First-principles data

Q: What does PBE+D3(BJ) give for a neutral O vacancy (4-fold site) in HAlO2 (space group Cmc2_1) (+0.8% biaxial (010) strain, 32-atom supercell, elemental reference states)?
A: The defect formation energy is 7.02 eV.

Q: What does GGA-PBE give for YIn2AlN4 (space group Pmm2)?
A: The volume is 12.5 Å³ per atom.

Task: estimate the SevenNet-l3i5 (machine-learned potential) result for a neutral Al vacancy in In2GaAlO6 (space group R3) (40-atom supercell, referenced to the pure elements).
Answer: defect formation energy 11.10 eV

Q: What does PBE+D3(BJ) give for a sheet of Sn2S3Se (space group Pmn21) (1 layer)?
A: The energy of formation is -0.40 eV per atom.

Q: What does GFN1-xTB (tight binding) give for SiGeC2 (space group Cm)?
A: The energy of mixing from SiC and GeC in the P63mc structure is -81.17 meV/atom.

Q: What does PET-OMAD-S (machine-learned potential) give for Pb substituting for Ge (next to 2 Ge, 2 Ni and 4 Pd) in PdNiGeSi (space group Pm) (1 in 8)?
A: The substitution energy is 1.25 eV.

Q: What does TPSS give for a neutral S vacancy (site 4 of 4) in Mg3Cd3S4Se2 (space group Cm) (36-atom supercell, referenced to the pure elements) (remark: doubtful: it includes the strain energy of another functional's geometry)?
A: The defect formation energy is 2.48 eV.

Task: estimate the GGA-PBE result for a neutral Rb vacancy in vacancy-ordered double perovskite Rb2PtCl6 (space group Fm-3m) (36-site supercell) (remark: doubtful).
Answer: net spin moment of the cell 0.999 μB

Q: What does GGA-PBE give for a neutral Mg vacancy (site 2 of 3) in Mg3Zn4O7 (space group R3m) (42-atom supercell, referenced to the pure elements)?
A: The defect formation energy is 8.19 eV.

Task: estimate the r²SCAN result for In2PAs (space group P-4m2).
Answer: theoretical widest gap near the Fermi level 0.788 eV and theoretical gap between filled and empty levels 0.788 eV

Task: estimate the r²SCAN+D3(BJ) result for Se substituting for Br in CdI2-type MgBr2 (1-in-18 doping, with -0.5% equibiaxial strain parallel to (0001)).
Answer: net spin moment of the cell 1 μB and largest spin moment on one atom 0.481 μB

Task: estimate the DFT-LDA result for P substituting for Se (site 3 of 4) in HfZrTi2Se8 (space group P2/m) (substitution level 1/16).
Answer: density of states within about 0.4 eV of the Fermi level 0.303 states/eV per atom

Task: estimate the GGA-PBEsol result for the (100) surface of In2BAs3 (space group Imm2) (thickness t = 3.9 Å).
Answer: mean distance to the nearest neighbour 2.206 Å, distance between the film's outermost nuclei 2.393 Å and shortest distance between two atoms 1.996 Å

Q: What does r²SCAN give for the (001) surface of MgTiN2 (space group Pnma) (thickness t = 3.6 Å) (remark: doubtful: it includes the strain energy of another functional's geometry)?
A: The surface energy is 1.54 J/m².

Task: estimate the GGA-PBEsol result for a neutral Al vacancy (site 2 of 2) in GaAl2 (space group C2/c) (36-site supercell).
Answer: mean outward shift of the defect site's first shell of neighbours -0.056 Å and largest shift of a host atom 0.150 Å

Q: What does r²SCAN give for a neutral Ge vacancy (site 2 of 5) in Ge5C (space group P-1) (24-atom cell, Ge-rich) (remark: doubtful: it includes the strain energy of another functional's geometry)?
A: The defect formation energy is 2.82 eV.